Simulation summary

DFT (PBEsol) gives a 2D form of Br1 Cl6 I1 N8 Zr8 a calculated E_gap of 1.77 eV. DFT (PBE) predicts that ordered Cd0.8Hg0.2S (space group #160) has a calculated E_gap of 0.52 eV.